RPBE//r2SCAN+rVV10 run on bare amorphous HfO2, etch step (*Br)2(*O)2HfBr2 → the surface without it + HfBr4(g) (HfBr4 leaving; once the site has reacted with 4 HBr), 1.19 nm² cell (remark: not checked against measurements; a lower path may exist; it's only for a move to another site; one patch of a glass that a learned potential made; the saddle may be that of another motion) finished: backward barrier from an intermediate = 1.15 eV
HSE06-D3(BJ)//r2SCAN+rVV10 run on α-cristobalite SiO₂(101) with a single-silanol surface concentration of 4.9 × 10¹⁴ cm⁻², reaction In-O-H* + ZnEt2 → In-O-ZnEt* + C2H6 (next cycle's ligand exchange; following O-H* + InMe3 → O-InMe2* + CH4 and then O-InMe2* + H2O → O-InMe(OH)* + CH4 and then O-InMe(OH)* + H2O → O-In(OH)2* + CH4; the grafted In is bonded to one O and one OH of the surface), calculated in a cell of 1.63 square nanometers (remark: r2SCAN+rVV10 missed its lab check on barriers; other bonds change too; the starting surface has a lower form) finished: backward activation energy from the adsorbed product complex = 1.66 eV
HSE06-D3(BJ)//r2SCAN+rVV10 with a CCSD(T) cluster correction run on (110) surface of silicon with every outermost atom terminated by a single fluorine atom, etch step (*Si)SiF3 + H2O(g) → *SiH + SiF3(OH)(g) (H2O breaking the last Si-Si back bond; once the site has reacted with 2 F2), computational cell spanning 1.25 nm² in the surface plane (remark: r2SCAN+rVV10 missed its lab check on barriers; may include the relief of strain in an etched pit) finished: backward barrier from the surface-bound products = 3.49 eV
r2SCAN+rVV10 run on bare InP(110), etch step *PH2 + *PH → *P + PH3(g) (PH3 forming from PH2 and a neighbouring PH; once the site has reacted with 3 HCl), 1.47 nm² cell (remark: not checked against measurements; a higher saddle may lie on the way; the initial surface may have a lower form; the reference surface relaxed to a lower form; the saddle covers only a later part of the step; the saddle covers only part of the step) finished: backward barrier from the adsorbed product state = 0.26 eV
r2SCAN+rVV10 run on Si₀.₅Ge₀.₅(100)-(2×1) with one Cl per dimer atom, etch step Cl(g) → Cl (on the site's own Si), with the surface's Ge-Si parted (the first reaction of Cl• near the Si-Si back bond of (*Ge)(*Si)SiCl2; once the site has reacted with 1 Cl2), simulation cell with a 1.22 nm² cross-section parallel to the surface (remark: this method missed its lab check on barriers; another bond may react more easily; includes the strain of a crowded layer; one random arrangement of the alloy; semilocal DFT tends to lower or remove radicals' barriers; the etchant has already bound at the start; the saddle covers only part of the step; the saddle may be that of another motion) finished: reverse barrier = 1.43 eV
r2SCAN run on O vacancy near the SiO₂/polar-GaN interfaces, 1.1 Å into the amorphous SiO2 from interface 2, the N face, (000-1), of GaN against SiO2, total charge 0, reaction: Si-Si + H2O → Si-OH + H-Si (remark: one path at one site in one model; an end point may not be fully relaxed; the path dips below its end; not checked against measurements) finished: reverse barrier = 1.57 eV, ΔE = E_final − E_initial = 0.43 eV
rev-vdW-DF2//r2SCAN+rVV10 run on anatase TiO₂(001) with a terminal hydroxyl coverage of 4.7 OH/nm², reaction O-Ti(NEtMe)3* + H2O → O-Ti(NEtMe)2(OH)* + HNEtMe (co-reactant's ligand exchange; following O-H* + Ti(NEtMe)4 → O-Ti(NEtMe)3* + HNEtMe; the grafted Ti is bonded to one O of the surface), cell cross-section 1.28 nm² parallel to the surface (remark: r2SCAN+rVV10 missed its lab check on barriers; a barrierless path may exist; a higher saddle may lie on the way; the saddle covers only a later part of the step; the saddle covers only part of the step; the starting surface has a lower form) finished: backward barrier from an intermediate = 0.14 eV
r2SCAN run on threefold-coordinated Si atom with one dangling bond and three Si neighbours, near the interface between HfSiO₄ and Si(001), 0.6 Å into the Si from interface 1, the upper (001) face of Si against HfSiO4, total charge +1, reaction: Si-H + H on an anion → bare Si + H2 (remark: one path at one site in one model; the H2 is bound to the site; the same calculation in HSE06 missed its lab check) finished: reverse barrier = 0.08 eV